Simulation summary

formula & symmetry & theory & result \\
\hline
TiCrAl$_{6}$ intermetallic & P4/mmm & DFT (r2SCAN) & plasma energy ħω_p 4.24 eV; r.m.s. Fermi speed 5.85 ×10⁵ m/s; ρ$_{0}$ × λ 19.0 ×10⁻¹⁶ Ω m²; lowest free-carrier plasma energy 4.06 eV; maximum plasma frequency 4.32 eV; resistivity × MFP along the best axis 18.0 ×10⁻¹⁶ Ω m² \\
potassium magnesium tin sulfide K$_{2}$MgSn$_{2}$S$_{6}$ & C2/m & r2SCAN+rVV10 & electron m* (∥ a) 0.52 m_e; electron effective mass along b 0.82 m_e; m$_{e}$* (⊥ ab) 1.3 m_e \\
iron nickel phosphide Fe$_{3}$Ni$_{3}$P$_{2}$ & C2 & hybrid DFT (HSE06) & calculated E$_{gap}$ 0.00 eV \\
ZnTeO$_{4}$ & Pbcn & DFT (r2SCAN) & m*$_{DOS}$ (electrons) 0.38 m_e; N$_{C}$ (300 K) 5.9e+18 per cm³; ΔE to next CB 1.19 eV; m$_{h}$ 1.6 m_e; valence band DOS mass 2.3 m_e; effective DOS N$_{v}$ (T = 300 K) 8.6e+19 per cm³ \\